Crystal, Space group, System, Theory, Remark, Volume [Å³/atom]
CaMgGe, P6̄2m, +0.8% axial strain in the [0001] direction, SOGGA11, -, 25.0
Ag₂CoSnS₄, I4̄, (001)-plane biaxial strain: +1%, MACE-MPA-0 (machine-learned potential), -, 22.9
MnPd₂, Cmcm, -, HSE06 hybrid DFT, not the ground state, 15.4
Ti₃Si₅C₈, P3m1, -, DFT (PBEsol), -, 11.3